PBEsol gives Ge$_{2}$Si$_{3}$ (Imm2, no. 44) (remark: doubtful: the gap is so narrow that the bands may be inverted) a mean electron effective mass of 0.26 electron masses.
r2SCAN predicts that SnTiSr$_{2}$O$_{6}$ (I4/m, no. 87) (under uniaxial strain of +3% in the [001] direction) has a mean electron effective mass of 0.57 electron masses.
PBE predicts that NbAlO$_{4}$ (P$\bar{4}$m2, no. 115) (under 10 GPa pressure) (remark: doubtful) has a mean electron effective mass of 0.71 electron masses.
r2SCAN predicts that TaScBa$_{2}$O$_{6}$ (Pmm2, no. 25) (uniaxial strain ∥ [100]: +3%, transverse dimensions constant) (remark: doubtful) has a mean electron effective mass of 0.61 electron masses.